Relaxed structures from a DFT study of F at the coincidence interface of Cu(001) with TiN(001)

They can include metastable forms and reference structures, such as a clean host or a free molecule. Learned potentials proposed many of the starting structures, and made any amorphous part.

A periodic cell (Cu105FN36Ti36), relaxed in r2SCAN with the first 31 atoms held:
178
Lattice="-7.5849 5.0566 0 -5.0566 -7.5849 0 3.7924 -2.5283 23.6599" pbc="T T T"
Ti -2.956 -7.203 19.231
Ti -5.434 -5.484 19.231
N -3.381 -5.057 19.236
Ti -1.305 -4.626 19.229
Ti -8.009 -3.838 19.235
Ti -3.754 -2.96 19.229
N -1.678 -2.529 19.236
Ti 0.374 -2.102 19.231
N 2.525 -1.682 19.234
Ti -2.104 -0.383 19.231
N -0.001 -0.001 19.191
Ti -4.635 1.309 19.235
N -2.529 1.681 19.234
N -0.866 -6.723 19.313
N 0.861 -4.191 19.315
N -5.921 -3.395 19.315
Ti -6.322 -1.265 19.269
N -4.193 -0.863 19.313
Cu -1.182 -6.408 21.412
Cu 1.172 -3.877 21.412
Cu -6.232 -3.709 21.412
Cu -3.877 -1.178 21.412
Cu -6.346 -6.317 21.674
Cu -3.788 -6.297 21.678
Cu -1.272 -1.289 21.678
Cu 1.286 -1.269 21.674
Cu -1.25 -8.886 21.751
Cu -3.756 -3.778 21.751
Cu -1.303 -3.808 21.751
Cu -3.809 1.3 21.751
Cu -6.322 -1.265 21.855
Cu -5.066 -6.332 1.52
Cu -10.116 -3.802 1.518
Cu -7.586 -3.79 1.524
Cu -5.05 -3.806 1.546
Cu -2.527 -3.797 1.538
Cu -10.095 -1.263 1.539
Cu -7.579 -1.283 1.54
Cu -5.06 -1.256 1.541
Cu -2.544 -1.276 1.54
Cu -7.589 1.268 1.546
Cu -5.053 1.252 1.524
Cu -2.524 1.263 1.518
Cu -7.574 3.794 1.52
Cu -6.32 -5.07 3.298
Cu -3.789 -5.082 3.306
Cu -11.374 -2.532 3.303
Cu -8.855 -2.542 3.317
Cu -6.317 -2.536 3.331
Cu -3.798 -2.534 3.32
Cu -1.263 -2.517 3.307
Cu -8.838 -0.008 3.32
Cu -6.319 -0.006 3.331
Cu -3.782 0 3.317
Cu -1.263 -0.01 3.303
Cu -6.318 2.528 3.298
Cu -3.79 2.521 3.284
Cu -5.066 -6.341 5.094
Cu -10.118 -3.815 5.089
Cu -7.605 -3.846 5.064
Cu -5.046 -3.848 5.076
Cu -2.525 -3.801 5.057
Cu -10.123 -1.283 5.099
Cu -7.6 -1.276 5.105
Cu -5.035 -1.269 5.105
Cu -2.512 -1.261 5.1
Cu 0.016 -1.261 5.094
Cu -7.589 1.303 5.076
Cu -5.03 1.301 5.064
Cu -2.517 1.27 5.09
Cu -8.86 -2.615 6.849
Cu -6.322 -2.647 6.758
Cu -3.739 -2.591 6.837
Cu -8.895 0.044 6.838
Cu -6.312 0.1 6.758
Cu -3.774 0.07 6.849
Cu -3.791 -7.625 6.887
Cu -6.358 -5.096 6.938
Cu -3.809 -5.1 6.888
Cu -1.239 -2.503 6.887
Cu -1.258 0.022 6.887
Cu -6.274 2.549 6.938
Cu -3.788 2.519 6.979
Cu -5.123 -1.348 8.328
Cu -7.51 -1.2 8.329
Cu -2.492 -6.481 8.571
Cu -2.557 -1.123 8.569
Cu -5.112 -6.355 8.67
Cu -4.98 -3.847 8.711
Cu -2.524 -3.8 8.674
Cu -7.516 -3.715 8.713
Cu 0.064 -1.249 8.668
Cu -5.117 1.167 8.713
Cu -7.653 1.298 8.711
Cu -10.007 -3.951 9.014
Cu -2.626 1.404 9.013
Cu -3.559 -5.296 10.257
Cu -1.488 -2.302 10.256
Cu -8.427 -1.733 10.317
Cu -4.205 -0.807 10.315
Cu -6.12 -2.484 10.357
Cu -6.512 -0.062 10.362
Cu -5.995 -5.009 10.682
Cu -6.635 2.466 10.674
Cu -2.902 -7.603 10.962
Cu -1.289 -4.536 11.011
Cu -8.218 -3.993 11.044
Cu -3.758 -3.06 11.011
Cu -2.147 0.005 10.963
F 0.003 -0.004 11.047
Cu -4.414 1.453 11.043
N -2.974 -7.18 12.986
Ti -7.549 -5.875 13.05
N -5.488 -5.48 12.957
Ti -3.398 -5.084 12.991
N -1.262 -4.641 12.998
N -8.014 -3.799 13.026
Ti -5.905 -3.352 12.996
N -3.794 -2.95 12.998
Ti -1.658 -2.506 12.991
N 0.432 -2.111 12.959
Ti -8.37 -1.682 12.98
N -6.32 -1.267 13.03
Ti -4.271 -0.85 12.981
N -2.081 -0.41 12.987
Ti 0 -0.003 13.035
Ti -6.736 0.821 12.996
N -4.625 1.264 13.026
Ti -5.092 3.34 13.049
N -3.37 -5.06 15.03
N -1.687 -2.53 15.029
N -8.426 -1.686 15.05
N -4.216 -0.847 15.049
Ti -2.933 -7.163 15.085
N -7.581 -5.899 15.058
Ti -5.469 -5.466 15.091
Ti -1.271 -4.644 15.071
Ti -8.009 -3.784 15.09
N -5.897 -3.37 15.055
Ti -3.787 -2.944 15.071
Ti 0.414 -2.122 15.091
Ti -6.321 -1.266 15.117
Ti -2.123 -0.427 15.085
N 0 -0.002 15.051
N -6.745 0.837 15.056
Ti -4.634 1.253 15.091
N -5.061 3.366 15.058
Ti 0 -0.003 17.148
N -2.946 -7.165 17.193
Ti -0.834 -6.74 17.192
Ti -7.578 -5.9 17.158
N -5.475 -5.475 17.198
Ti -3.372 -5.059 17.156
N -1.265 -4.637 17.192
Ti 0.84 -4.221 17.189
N -8.005 -3.789 17.205
Ti -5.898 -3.366 17.189
N -3.794 -2.95 17.193
Ti -1.687 -2.528 17.157
N 0.416 -2.112 17.198
Ti 2.52 -1.689 17.159
N -6.322 -1.265 17.238
Ti -4.225 -0.848 17.192
N -2.113 -0.421 17.193
N -4.639 1.259 17.205
Cu -2.513 -7.562 23.384
Cu 0.004 -7.612 23.422
Cu -2.506 -5.089 23.428
Cu -0.029 -5.063 23.423
Cu -7.548 -5.035 23.42
Cu -5.078 -5.045 23.386
Cu 2.49 -2.556 23.419
Cu -5.029 -2.527 23.423
Cu -2.551 -2.503 23.43
Cu 0.021 -2.546 23.385
Cu -5.061 0.021 23.422
Cu -2.545 -0.03 23.384
Cu -0.001 -0.003 23.41

A periodic cell (Cu105FN36Ti36), relaxed in r2SCAN with the first 31 atoms held:
178
Lattice="-7.5849 5.0566 0 -5.0566 -7.5849 0 3.7924 -2.5283 23.6599" pbc="T T T"
Ti -2.956 -7.203 19.231
Ti -5.434 -5.484 19.231
N -3.381 -5.057 19.236
Ti -1.305 -4.626 19.229
Ti -8.009 -3.838 19.235
Ti -3.754 -2.96 19.229
N -1.678 -2.529 19.236
Ti 0.374 -2.102 19.231
N 2.525 -1.682 19.234
Ti -2.104 -0.383 19.231
N -0.001 -0.001 19.191
Ti -4.635 1.309 19.235
N -2.529 1.681 19.234
N -0.866 -6.723 19.313
N 0.861 -4.191 19.315
N -5.921 -3.395 19.315
Ti -6.322 -1.265 19.269
N -4.193 -0.863 19.313
Cu -1.182 -6.408 21.412
Cu 1.172 -3.877 21.412
Cu -6.232 -3.709 21.412
Cu -3.877 -1.178 21.412
Cu -6.346 -6.317 21.674
Cu -3.788 -6.297 21.678
Cu -1.272 -1.289 21.678
Cu 1.286 -1.269 21.674
Cu -1.25 -8.886 21.751
Cu -3.756 -3.778 21.751
Cu -1.303 -3.808 21.751
Cu -3.809 1.3 21.751
Cu -6.322 -1.265 21.855
Cu -5.048 -6.343 1.522
Cu -10.097 -3.814 1.513
Cu -7.571 -3.806 1.513
Cu -5.028 -3.82 1.539
Cu -2.509 -3.809 1.533
Cu -10.08 -1.273 1.538
Cu -7.564 -1.294 1.527
Cu -5.038 -1.27 1.531
Cu -2.521 -1.288 1.54
Cu -5.031 1.242 1.513
Cu -7.573 1.258 1.539
Cu -2.507 1.252 1.514
Cu -7.556 3.782 1.522
Cu -6.3 -5.084 3.29
Cu -3.76 -5.088 3.31
Cu -8.825 -2.564 3.308
Cu -6.295 -2.557 3.3
Cu -11.342 -2.548 3.296
Cu -3.764 -2.549 3.317
Cu -1.235 -2.545 3.31
Cu -8.812 -0.027 3.314
Cu -6.291 -0.023 3.299
Cu -3.755 -0.013 3.311
Cu -1.242 -0.027 3.301
Cu -6.285 2.505 3.286
Cu -3.762 2.503 3.29
Cu -5.03 -6.355 5.063
Cu -10.08 -3.849 5.08
Cu -7.554 -3.848 5.078
Cu -5.038 -3.839 5.058
Cu -2.482 -3.822 5.074
Cu -10.079 -1.312 5.09
Cu -7.542 -1.308 5.076
Cu -5.026 -1.287 5.064
Cu -2.477 -1.281 5.1
Cu 0.06 -1.296 5.06
Cu -7.52 1.247 5.068
Cu -5.019 1.257 5.071
Cu -2.488 1.254 5.092
Cu -3.755 -7.692 6.85
Cu -3.794 -5.115 6.823
Cu -8.801 -2.624 6.828
Cu -6.271 -2.602 6.838
Cu -3.777 -2.586 6.799
Cu -1.129 -2.543 6.835
Cu -8.773 -0.02 6.812
Cu -6.267 -0.004 6.842
Cu -3.779 -0.001 6.813
Cu -6.282 -5.082 6.914
Cu -1.167 0.013 6.853
Cu -3.78 2.497 6.933
Cu -6.241 2.482 6.958
Cu -2.484 -6.45 8.427
Cu -2.457 -3.805 8.433
Cu -2.484 -1.24 8.413
Cu -7.495 -1.257 8.495
Cu -5.015 -1.413 8.585
Cu -2.489 1.229 8.639
Cu -4.962 -6.353 8.722
Cu -7.582 -3.814 8.655
Cu 0.116 -1.296 8.703
Cu -5.003 1.115 8.694
Cu -4.967 -3.891 8.755
Cu -7.55 1.272 8.839
Cu -10.02 -3.999 9.117
Cu -3.184 -5.1 10.228
Cu -1.759 -2.437 10.246
Cu -6.356 -2.642 10.345
Cu -8.793 -1.764 10.349
Cu -3.724 -0.504 10.324
Cu -6.3 -0.219 10.414
Cu -1.097 -0.136 10.39
Cu -3.64 -7.45 10.622
Cu -5.43 -5.119 10.945
Cu -8.33 -3.932 11.032
Cu -4.013 -2.912 10.99
Cu 0.523 -2.208 10.996
Cu -4.901 1.658 11.026
Cu -0.974 -4.521 11.055
F -2.425 1.533 11.068
N -2.988 -7.158 12.971
N -5.514 -5.464 12.982
Ti -3.366 -5.089 12.96
N -1.271 -4.625 13.007
Ti -10.161 -4.134 13.038
N -8.029 -3.798 13.001
Ti -5.935 -3.324 13.028
N -3.817 -2.925 12.987
Ti -1.719 -2.46 12.961
N 0.411 -2.093 13.006
Ti -8.394 -1.663 12.983
N -6.332 -1.25 13.029
Ti -4.272 -0.829 13.006
N -2.122 -0.401 13.027
Ti -0.033 0.016 13.012
Ti -6.734 0.825 13.039
N -4.637 1.282 13.002
Ti -2.55 1.641 13.08
N -5.071 -7.574 15.036
N -3.38 -5.048 15.016
N -1.703 -2.521 15.025
Ti -2.954 -7.142 15.086
Ti -5.476 -5.458 15.083
Ti -1.282 -4.625 15.074
N -10.13 -4.201 15.053
Ti -8.024 -3.776 15.09
N -5.912 -3.363 15.065
Ti -3.799 -2.945 15.068
Ti 0.396 -2.1 15.078
N -8.438 -1.675 15.05
Ti -6.334 -1.259 15.124
N -4.231 -0.837 15.061
Ti -2.132 -0.427 15.11
N -6.756 0.852 15.069
Ti -4.656 1.278 15.097
N -2.541 1.694 15.076
Ti -2.541 -9.258 17.159
Ti -5.061 -7.581 17.158
N -2.954 -7.159 17.194
Ti -0.844 -6.735 17.19
N -5.479 -5.471 17.194
Ti -3.373 -5.061 17.158
N -1.27 -4.63 17.194
Ti 0.836 -4.218 17.184
N -8.011 -3.785 17.207
Ti -5.905 -3.36 17.184
N -3.8 -2.947 17.194
Ti -1.698 -2.519 17.165
N 0.409 -2.105 17.192
N -6.328 -1.262 17.241
Ti -4.227 -0.844 17.19
N -2.116 -0.419 17.207
N -4.647 1.267 17.21
Ti -2.53 1.681 17.151
Cu -2.503 -7.568 23.382
Cu 0.014 -7.621 23.42
Cu -5.072 -5.051 23.383
Cu -2.494 -5.098 23.421
Cu -0.017 -5.067 23.42
Cu -7.541 -5.04 23.419
Cu 0.033 -2.553 23.381
Cu 2.501 -2.561 23.42
Cu -5.022 -2.532 23.419
Cu -2.542 -2.508 23.427
Cu -5.05 0.016 23.421
Cu -2.537 -0.033 23.381
Cu 0.008 -0.009 23.406

A periodic cell (Cu104FN36Ti36), relaxed in r2SCAN with the first 31 atoms held:
177
Lattice="-7.5849 5.0566 0 -5.0566 -7.5849 0 3.7924 -2.5283 23.6599" pbc="T T T"
Ti -2.956 -7.203 19.231
Ti -5.434 -5.484 19.231
N -3.381 -5.057 19.236
Ti -1.305 -4.626 19.229
Ti -8.009 -3.838 19.235
Ti -3.754 -2.96 19.229
N -1.678 -2.529 19.236
Ti 0.374 -2.102 19.231
N 2.525 -1.682 19.234
Ti -2.104 -0.383 19.231
N -0.001 -0.001 19.191
Ti -4.635 1.309 19.235
N -2.529 1.681 19.234
N -0.866 -6.723 19.313
N 0.861 -4.191 19.315
N -5.921 -3.395 19.315
Ti -6.322 -1.265 19.269
N -4.193 -0.863 19.313
Cu -1.182 -6.408 21.412
Cu 1.172 -3.877 21.412
Cu -6.232 -3.709 21.412
Cu -3.877 -1.178 21.412
Cu -6.346 -6.317 21.674
Cu -3.788 -6.297 21.678
Cu -1.272 -1.289 21.678
Cu 1.286 -1.269 21.674
Cu -1.25 -8.886 21.751
Cu -3.756 -3.778 21.751
Cu -1.303 -3.808 21.751
Cu -3.809 1.3 21.751
Cu -6.322 -1.265 21.855
Cu -5.093 -6.314 1.531
Cu -10.14 -3.785 1.522
Cu -7.616 -3.774 1.522
Cu -2.553 -3.779 1.545
Cu -7.607 -1.263 1.54
Cu -10.126 -1.245 1.548
Cu -5.083 -1.24 1.54
Cu -7.619 1.286 1.549
Cu -5.076 1.272 1.523
Cu -2.551 1.279 1.523
Cu -7.602 3.809 1.532
Cu -5.074 -3.79 1.55
Cu -2.568 -1.259 1.551
Cu -6.366 -5.037 3.301
Cu -3.83 -5.046 3.325
Cu -11.409 -2.509 3.312
Cu -8.892 -2.521 3.322
Cu -6.355 -2.51 3.319
Cu -3.836 -2.506 3.335
Cu -1.305 -2.503 3.329
Cu -8.884 0.014 3.329
Cu -6.35 0.024 3.317
Cu -3.824 0.031 3.328
Cu -1.308 0.012 3.314
Cu -6.349 2.549 3.302
Cu -3.83 2.547 3.302
Cu -5.126 -6.296 5.074
Cu -10.162 -3.79 5.11
Cu -7.635 -3.792 5.089
Cu -5.132 -3.786 5.094
Cu -2.584 -3.777 5.097
Cu -10.175 -1.259 5.112
Cu -7.621 -1.242 5.081
Cu -5.105 -1.222 5.105
Cu -2.572 -1.223 5.119
Cu -0.031 -1.241 5.083
Cu -7.614 1.299 5.076
Cu -5.098 1.321 5.102
Cu -2.569 1.316 5.1
Cu -8.88 -2.544 6.823
Cu -3.88 -2.526 6.834
Cu -1.266 -2.493 6.843
Cu -8.885 0.033 6.825
Cu -3.885 -7.62 6.874
Cu -3.934 -5.069 6.864
Cu -6.392 -2.53 6.864
Cu -6.382 0.081 6.866
Cu -3.846 0.114 6.858
Cu -1.298 0.095 6.866
Cu -6.354 2.568 6.947
Cu -8.896 -5.005 6.971
Cu -6.425 -5.021 6.985
Cu -2.571 -6.422 8.437
Cu -2.585 -1.147 8.43
Cu -2.614 -3.798 8.465
Cu -5.152 -1.274 8.506
Cu -7.648 -1.139 8.602
Cu -5.16 -6.315 8.717
Cu -7.688 -3.647 8.7
Cu -0.111 -1.242 8.718
Cu -5.074 1.303 8.676
Cu -5.113 -3.819 8.846
Cu -7.675 1.353 8.758
Cu -2.632 1.469 9.113
Cu -3.304 -5.196 10.247
Cu -1.844 -2.473 10.227
Cu -6.29 0.099 10.348
Cu -3.964 -7.496 10.399
Cu -6.343 -2.33 10.412
Cu -8.908 -2.023 10.372
Cu -3.847 -0.759 10.356
Cu -1.418 -0.128 10.618
Cu 0.413 -2.501 10.932
Cu -5.578 -5.38 10.996
Cu -1.058 -4.67 10.986
Cu -7.742 -4.206 11.028
F -10.203 -3.961 10.989
Cu -4.058 -3.079 11.037
Cu -4.333 1.414 11.036
Ti -5.023 -7.599 13.012
N -2.931 -7.181 13.027
N -5.463 -5.496 13.004
Ti -3.333 -5.121 12.965
N -1.237 -4.661 12.985
Ti -10.095 -4.164 13.047
N -8 -3.81 12.998
Ti -5.901 -3.353 13.034
N -3.782 -2.962 13
Ti -1.687 -2.494 12.959
N 0.465 -2.12 12.965
Ti -8.362 -1.695 13.014
N -6.306 -1.28 13.026
Ti -4.246 -0.869 12.983
N -2.065 -0.43 12.968
Ti -6.702 0.796 13.024
N -4.609 1.267 12.996
Ti -2.481 1.603 13.033
N -3.353 -5.065 15.025
N -1.674 -2.538 15.014
N -4.202 -0.855 15.049
N 0.014 -0.013 15.033
Ti -2.923 -7.16 15.105
Ti -5.455 -5.484 15.077
Ti -1.255 -4.637 15.07
N -10.099 -4.221 15.058
Ti -7.988 -3.811 15.089
N -5.885 -3.382 15.066
Ti -3.775 -2.961 15.073
Ti 0.427 -2.127 15.076
N -8.408 -1.694 15.062
Ti -6.305 -1.27 15.124
Ti -2.103 -0.443 15.084
N -6.727 0.834 15.062
Ti -4.617 1.252 15.082
N -2.512 1.672 15.05
Ti -2.528 -9.269 17.15
N -2.942 -7.168 17.205
Ti -0.831 -6.742 17.188
N -5.468 -5.48 17.191
Ti -3.36 -5.068 17.163
N -1.256 -4.638 17.193
Ti 0.848 -4.224 17.181
N -7.996 -3.796 17.206
Ti -5.894 -3.368 17.183
N -3.787 -2.954 17.194
Ti -1.684 -2.526 17.155
N 0.421 -2.114 17.191
N -6.314 -1.267 17.24
Ti -4.214 -0.849 17.188
N -2.104 -0.426 17.194
Ti 0.005 -0.007 17.156
N -4.632 1.257 17.203
Ti -2.518 1.672 17.157
Cu -2.525 -7.555 23.386
Cu -0.011 -7.602 23.426
Cu -2.519 -5.08 23.431
Cu -0.039 -5.056 23.425
Cu -7.564 -5.028 23.426
Cu -5.093 -5.034 23.386
Cu -5.045 -2.521 23.425
Cu -2.566 -2.491 23.427
Cu 0.01 -2.538 23.39
Cu 2.48 -2.548 23.423
Cu -5.076 0.032 23.426
Cu -2.559 -0.02 23.388
Cu -0.013 0.006 23.411

A periodic cell (Cu104FN36Ti36), relaxed in r2SCAN with the first 31 atoms held:
177
Lattice="-7.5849 5.0566 0 -5.0566 -7.5849 0 3.7924 -2.5283 23.6599" pbc="T T T"
Ti -2.956 -7.203 19.231
Ti -5.434 -5.484 19.231
N -3.381 -5.057 19.236
Ti -1.305 -4.626 19.229
Ti -8.009 -3.838 19.235
Ti -3.754 -2.96 19.229
N -1.678 -2.529 19.236
Ti 0.374 -2.102 19.231
N 2.525 -1.682 19.234
Ti -2.104 -0.383 19.231
N -0.001 -0.001 19.191
Ti -4.635 1.309 19.235
N -2.529 1.681 19.234
N -0.866 -6.723 19.313
N 0.861 -4.191 19.315
N -5.921 -3.395 19.315
Ti -6.322 -1.265 19.269
N -4.193 -0.863 19.313
Cu -1.182 -6.408 21.412
Cu 1.172 -3.877 21.412
Cu -6.232 -3.709 21.412
Cu -3.877 -1.178 21.412
Cu -6.346 -6.317 21.674
Cu -3.788 -6.297 21.678
Cu -1.272 -1.289 21.678
Cu 1.286 -1.269 21.674
Cu -1.25 -8.886 21.751
Cu -3.756 -3.778 21.751
Cu -1.303 -3.808 21.751
Cu -3.809 1.3 21.751
Cu -6.322 -1.265 21.855
Cu -5.11 -6.317 1.541
Cu -10.16 -3.789 1.539
Cu -7.635 -3.777 1.534
Cu -7.63 -1.266 1.548
Cu -5.103 -1.244 1.548
Cu -5.096 1.273 1.532
Cu -2.568 1.278 1.534
Cu -7.62 3.806 1.548
Cu -5.094 -3.791 1.56
Cu -2.574 -3.782 1.556
Cu -2.583 -1.264 1.559
Cu -10.145 -1.248 1.562
Cu -7.639 1.283 1.555
Cu -6.392 -5.041 3.319
Cu -3.861 -5.05 3.343
Cu -11.435 -2.511 3.333
Cu -8.919 -2.528 3.34
Cu -6.389 -2.517 3.337
Cu -3.864 -2.508 3.346
Cu -1.328 -2.513 3.347
Cu -8.914 0.014 3.348
Cu -6.386 0.021 3.321
Cu -3.853 0.031 3.329
Cu -1.333 0.014 3.329
Cu -6.377 2.538 3.326
Cu -3.855 2.54 3.325
Cu -5.164 -6.296 5.105
Cu -10.193 -3.801 5.133
Cu -7.658 -3.793 5.121
Cu -5.164 -3.782 5.117
Cu -2.626 -3.774 5.124
Cu -10.206 -1.257 5.136
Cu -7.666 -1.25 5.103
Cu -5.157 -1.221 5.104
Cu -2.611 -1.216 5.114
Cu -0.072 -1.238 5.1
Cu -7.65 1.272 5.121
Cu -5.133 1.288 5.13
Cu -2.605 1.304 5.138
Cu -3.947 -2.482 6.839
Cu -3.919 -7.623 6.886
Cu -3.97 -5.07 6.891
Cu -8.849 -5.012 6.933
Cu -8.914 -2.528 6.856
Cu -6.428 -2.52 6.915
Cu -1.35 -2.449 6.851
Cu -8.952 0.033 6.887
Cu -6.425 -0.005 6.932
Cu -3.895 0.036 6.896
Cu -1.345 0.106 6.924
Cu -6.48 2.544 6.906
Cu -6.436 -5.006 7.044
F -5.095 1.881 8.379
Cu -2.623 -6.457 8.496
Cu -2.785 -3.711 8.481
Cu -2.59 -1.139 8.529
Cu -5.171 -1.429 8.691
Cu -7.668 -1.074 8.743
Cu -7.916 1.386 8.707
Cu -5.15 -6.323 8.763
Cu -7.724 -3.546 8.756
Cu -0.063 -1.21 8.795
Cu -5.274 -3.873 8.988
Cu -2.508 1.585 9.358
Cu -10.057 -4.049 9.62
Cu -6.11 0.525 9.967
Cu -3.27 -5.093 10.293
Cu -1.803 -2.535 10.284
Cu -3.837 -0.515 10.387
Cu -3.936 -7.426 10.548
Cu -9.035 -2.014 10.458
Cu -1.407 -0.184 10.718
Cu -0.871 -4.714 10.948
Cu -6.431 -1.703 10.896
Cu -5.579 -5.384 11.034
Cu -4.131 -2.922 10.965
Cu 0.546 -2.299 10.986
Cu -7.793 -4.019 11.075
Cu -4.384 1.681 11.126
Ti -5.016 -7.594 13.011
N -2.919 -7.176 12.987
N -5.451 -5.482 13.017
Ti -3.323 -5.104 12.953
N -1.212 -4.653 12.963
Ti -10.094 -4.135 12.988
N -7.965 -3.8 13.03
Ti -5.868 -3.378 13.04
N -3.767 -2.956 12.972
Ti -1.663 -2.516 12.952
N 0.465 -2.12 12.992
Ti -8.378 -1.687 13.01
N -6.289 -1.281 12.974
Ti -4.198 -0.857 12.979
N -2.053 -0.425 12.962
Ti -6.668 0.807 12.986
N -4.593 1.247 13.029
Ti -2.474 1.617 13.019
N -5.032 -7.596 15.037
N -7.557 -5.912 15.045
N -3.341 -5.063 15.019
N -10.091 -4.217 15.034
N -1.66 -2.538 15.014
N -4.19 -0.855 15.047
N -6.715 0.834 15.043
Ti -2.915 -7.161 15.093
Ti -5.447 -5.479 15.081
Ti -1.239 -4.634 15.065
Ti -7.987 -3.808 15.08
N -5.872 -3.377 15.066
Ti -3.756 -2.963 15.069
Ti 0.447 -2.13 15.058
N -8.397 -1.689 15.06
Ti -6.293 -1.267 15.102
Ti -2.091 -0.443 15.082
Ti -4.611 1.264 15.073
Ti -2.522 -9.268 17.161
Ti -5.048 -7.589 17.157
N -2.937 -7.168 17.198
Ti -0.827 -6.74 17.186
N -5.463 -5.48 17.19
Ti -3.351 -5.068 17.16
N -1.249 -4.637 17.187
Ti 0.855 -4.226 17.184
N -7.993 -3.794 17.201
Ti -5.885 -3.365 17.186
N -3.782 -2.954 17.189
Ti -1.682 -2.527 17.157
N 0.428 -2.113 17.184
N -6.309 -1.267 17.225
Ti -4.207 -0.848 17.188
N -2.098 -0.426 17.19
N -4.628 1.26 17.198
Ti -2.518 1.671 17.162
Cu -2.534 -7.556 23.392
Cu -0.02 -7.603 23.433
Cu -2.531 -5.079 23.437
Cu -0.049 -5.059 23.427
Cu -7.575 -5.032 23.436
Cu -5.105 -5.037 23.39
Cu -5.056 -2.525 23.431
Cu -2.576 -2.491 23.431
Cu 0 -2.539 23.398
Cu 2.472 -2.549 23.426
Cu -5.085 0.031 23.432
Cu -2.568 -0.02 23.392
Cu -0.023 0.006 23.418
